Computed values

Formula, Space group, Case, Functional, Remark, Formation energy [eV per atom], experiment
Ca2GeLaN, "P4/mmm, no. 123", -, LAK, doubtful: it includes the strain energy of another functional's geometry, -0.99, -
CoGa3Mg2Rh, "P2/m, no. 10", 2/2 SL, r²SCAN, -, -0.36, -
CaCoRuSiGe, P4mm, 2 + 2 superlattice, GGA-PBEsol, -, -0.58, -
AsCsNaPZn2, "Pm, no. 6", 2/2 SL, r²SCAN, -, -0.50, -
SrCaAg2As2, P-3m1, -, RPA@r2SCAN, -, -0.85, -
K2SSeTl2, "P21/c, no. 14", 2/2 SL, PET-OMat-S (machine-learned potential), -, -0.75, -
MoWPt4Pd4, P2/m, 1 + 1 superlattice, r²SCAN, -, -0.21, -
Ba6GeO2Sn, "Pmma, no. 51", 2/2 SL, GGA-PBEsol, -, -1.44, -
In4P2AsSb, I-4, -, SevenNet-0 (machine-learned potential), -, -0.17, -
MnS2, "P63/mmc, no. 194", -, r2SCAN+D3(BJ), doubtful: it relaxed to a cell whose proportions differ from the given one's by over 8%, -0.64, MnS2 (Pa-3): formation enthalpy = -225.71 kJ/mol (298 K)
Pt2Mo-type MoNi2, "Immm, no. 71", -, RPA@r2SCAN, -, -0.03, -
In2Ru, "P4/mmm, no. 123", -, r²SCAN, -, -0.16, -
Cs5KSbAs, P-6m2, 1 + 1 superlattice, GGA-PBEsol, -, -0.33, -
TiCo2AsP, P3m1, 1 + 1 superlattice, GGA-PBEsol, -, -0.70, -
Al2MgSe4, "P-42m, no. 111", -, GGA-PBEsol, -, -0.93, -
GaIrRuTi, "F-43m, no. 216", 1/1 SL, TPSS, doubtful: it includes the strain energy of another functional's geometry, -0.83, -